## Cs2V5O13 in I4mm, neutral Cs vacancy, 40-atom cell
r2SCAN+rVV10 results
total magnetic moment per cell: 1 μ_B
largest atomic spin magnetic moment: 0.306 μ_B

## MnMgTeO6 in P312, neutral native manganese interstitial, cell size N_atoms = 27
EV93 results
remark: not the ground state
total magnetic moment per cell: 10 μ_B
largest atomic spin magnetic moment: 2.684 μ_B

## AlInCu2O4 in P2/m, nitrogen substitutional on oxygen (next to 1 Al, 1 Cu and 2 In), substituted fraction x = 1/16
DFT (PBEsol) results
total magnetic moment per cell: 0.999 μ_B
largest atomic spin magnetic moment: 0.133 μ_B

## reidite (zirconium orthosilicate), copper substitutional on zirconium, substituted fraction x = 1/8
r2SCAN meta-GGA results
total magnetic moment per cell: 3 μ_B
largest atomic spin magnetic moment: 0.994 μ_B